Calculated properties

Calculations on a Sn-for-In substitution in Nb2Ir2In in #127 (substitution level 1/6) with optB88-vdW yield an average DOS within approximately ±0.4 eV of the Fermi level of 0.528 states/eV per atom.
With HSE, we obtain for neutral antisite B on the vanadium sublattice in TaVB3 in #63 (50-atom supercell, referenced to the pure elements) (remark: doubtful: it includes the strain energy of another functional's geometry) a formation energy of 5.16 eV.
Calculations on CsRbCa2H6 in #225 with vdW-DF yield an atomic volume of 19.9 Å^3/atom.
Calculations on the (010) surface of CsRbPdSe2 in Imm2 (7.6 Å film) with GGA-PBEsol yield a computed smallest valence-to-conduction band gap at the same k-point of 1.415 eV.
With GGA-PBEsol, we obtain for a La-for-Sr substitution (3-fold site) in Sr5Pd2In in #69 (substitution level 1/20) an average DOS within approximately ±0.4 eV of the Fermi level of 0.609 states/eV per atom.
Calculations on a CoNiCu(110) slab in #99 (6.9 Å thick layer) with LDA (remark: doubtful: it includes the strain energy of another functional's geometry) yield a γ_surf of 2.66 J/m².
Calculations on a Hf-for-Zr substitution in gamma-zirconium monohydride in #131 (Hf doping level: 6.25%) with GGA-PBEsol yield an average DOS within approximately ±0.4 eV of the Fermi level of 0.548 states/eV per atom.
Calculations on a neutral Rh vacancy in RhNi in #141 (supercell size: 36 atoms, chemical potential limit: Rh-rich) with GGA-PBEsol yield a formation energy of 2.02 eV.
With HSE, we obtain for a Ti4CuBi2(101) slab in #140 (8.7 Å thick layer) a computed band gap of 0.00 eV.
Calculations on a neutral Ti vacancy in TiVMoCo in #216 (periodic cell with 32 atoms) with GGA-PBEsol yield an average DOS within approximately ±0.4 eV of the Fermi level of 0.826 states/eV per atom.
With HSE06+D3, we obtain for H2HgNBr in Pmma a computed band gap of 3.30 eV.
Calculations on a MoRuGe4(010) slab in #11 (7.0 Å thick layer) with r²SCAN yield an average DOS within approximately ±0.2 eV of the Fermi level of 0.351 states/eV per atom.
Calculations on neutral interstitial S in TiSnTaS6 in #8 (periodic cell with 27 atoms) with v2-sregTM yield an average DOS within approximately ±0.4 eV of the Fermi level of 0.362 states/eV per atom.
With GGA-PBEsol, we obtain for Mn substituting for Mg (next to 3 In, 3 Ir, 4 Mg and 1 Ni) in Mg4IrNiIn2 in P-6m2 (1 in 16) an energy of substitution of 0.85 eV.
Calculations on a Bi-for-Sn substitution in ScPt9Sn2 in #123 (substitution level 1/4) with r2SCAN+SOC (remark: doubtful: it includes the strain energy of another functional's geometry) yield an energy of substitution of 1.91 eV.
Calculations on a SrHN(010) slab in #62 (7.8 Å thick layer) with HSE12 yield an ionization energy of 3.78 eV.